Q: What does PBEsol give for Fe2PtNi5 in No. 47 (ε_biax = -1.2% in the (100) plane)?
A: The longest distance from Fe to its first shell of neighbours is 2.578 Å and the strain normal to the (100) plane is 1.361 %.

Q: What does SevenNet-l3i5 (machine-learned potential) give for ordered InSb0.25As0.75 in No. 156 (ε_biax = +1.6% in the (0001) plane)?
A: The energy relative to the unstrained cell is 3.863 meV/atom and the mean in-plane stress, positive in tension is 1.218 GPa.

Task: estimate the PBE result for ScIn2AlO6 in No. 8 (-0.5% [100] uniaxial strain).
Answer: volume 13.1 Å³/atom

Q: What does PBE give for PdO in No. 131 (with the lattice vectors of NiO)?
A: The density of states within about 0.2 eV of the Fermi level is 0.090 states/eV per atom.

Q: What does LDA give for TiSnSe4 in No. 156 (+2.25% [0001] uniaxial strain) (remark: without LO-TO splitting)?
A: The highest zone-center phonon is 274 cm-1.

Task: estimate the LDA result for Ga2AlN3 in No. 156 (33% unlike-species pairs, P3m1 ordering).
Answer: formation energy -1.08 eV/atom

Task: estimate the GW (G0W0 from PBEsol) result for ordered W0.5Mo0.5O2 in No. 187 (+1% [1-100] uniaxial strain).
Answer: calculated smallest direct gap 1.999 eV

Task: estimate the PBE result for BaSrMgWO6 in No. 216.
Answer: volume 13.3 Å³/atom